DFT results

Compound, Space group, Case, Functional, Remark, Substitutional energy [eV]
Al2MgSe4, "I-4, tetragonal", "Sb_Se, 1 of 20 replaced", DFT (PBEsol), -, 2.61
beta-indium(II) selenide, -, "Au_Se, 1 of 16 replaced", vdW-DF2, doubtful, 1.38
Co3Ga2Zn, "P4/mmm, tetragonal", "Fe_Co (next to 8 Ga), 1 of 12 replaced", HSE06 hybrid DFT, doubtful: it includes the strain energy of another functional's geometry, 1.19
Ge4Ir3La2Mg, "P-4m2, tetragonal", "Cd_Mg, 1 of 4 replaced", r²SCAN+SOC, doubtful: it includes the strain energy of another functional's geometry, 0.59
L12 Pd3Sn, Pm-3m, "Ir substituting for Pd, 1 in 24", GAM, -, 1.18
Mn2SiW, "P4/mmm, tetragonal", "Al_Si, 1 of 8 replaced", r2SCAN meta-GGA, -, 0.17
Si7Ti10, "P-31m, trigonal", "Ga_Si (12-fold site), 1 of 14 replaced", DFT-LDA, doubtful: it includes the strain energy of another functional's geometry, 0.81
S3Zr2, "R-3, rhombohedral", "Sc_Zr (site 2 of 3), 1 of 16 replaced", r2SCAN meta-GGA, -, -0.85
A15 AuV3, -, "Y_Au, 1 of 8 replaced", r2SCAN meta-GGA, -, 3.05
chalcopyrite magnesium germanium diphosphide, -, "vanadium at the magnesium position, 1 of 8 replaced", DFT (PBEsol), -, 1.57
Al2Pd, "Fm-3m, cubic", "Fe_Pd, 1 of 16 replaced", optB88-vdW, doubtful: it includes the strain energy of another functional's geometry, 1.59
Fe2Si4Zr3, "C2/m, monoclinic", "Ti_Zr (13-fold site), 1 of 9 replaced", DFT (PBEsol), -, 0.35